Calculated properties

SrMgNI [P-3m1, #164] | TM (remark: doubtful) | hole effective mass (harmonic mean over directions) 3.220 mₑ